Computed values

Q: What does r2SCAN+rVV10 give for P6$_3$/mmc Na$_3$Sb(0001) on a C2/m MnPS$_3$(001) substrate?
A: The work of separation is 0.298 J m⁻², the shortest interfacial contact distance is 2.90 Å and the interfacial dipole shift is -1.24 eV.

Task: estimate the HSE06+SOC result for the junction between GaAs$_{0.25}$Sb$_{0.75}$ and Al$_{0.4375}$Ga$_{0.5625}$As$_{0.25}$Sb$_{0.75}$ (substrate: InP(001)).
Answer: band offset CBM(Al$_{0.4375}$Ga$_{0.5625}$As$_{0.25}$Sb$_{0.75}$) − CBM(GaAs$_{0.25}$Sb$_{0.75}$) 0.336 eV, band offset VBM(GaAs$_{0.25}$Sb$_{0.75}$) − VBM(Al$_{0.4375}$Ga$_{0.5625}$As$_{0.25}$Sb$_{0.75}$) 0.185 eV, computed band gap E$_g$ of GaAs$_{0.25}$Sb$_{0.75}$ 0.634 eV and computed band gap E$_g$ of Al$_{0.4375}$Ga$_{0.5625}$As$_{0.25}$Sb$_{0.75}$ 1.15 eV